Simulation summary

| formula | symmetry | theory | computed band gap [eV] |
|---|---|---|---|
| sodium zinc orthosilicate | #7 | HSE06 | 5.2 |
| Bi$_{16}$Ti$_{15}$MoO$_{56}$ | #2 | HSE06 | 1.9 |